Simulation summary

At the r²SCANh level, antifluorite magnesium germanide (at the r2SCAN geometry) shows a calculated least direct gap of 2.04 eV. In the lab, it shows a smallest direct gap of 1.64 eV (antifluorite, E0 transition at k = 0, tentative assignment, electroreflectance).
At the DFT-LDA level, rhodium triantimonide (RhSb3) (No. 204) shows a bulk modulus of 106 GPa. Experimentally, it has a bulk modulus of 95 GPa (skutterudite).